- LiInO2 (space group I41/amd): WC orientationally averaged effective hole mass (harmonic average) 1.060 mₑ
- zinc-blende CdTe (space group F-43m), at 2 GPa: PBE+D3 orientationally averaged effective hole mass (harmonic average) 0.167 mₑ [experiment: CdTe (F-43m) at ambient pressure: hole mass 0.72 m_e]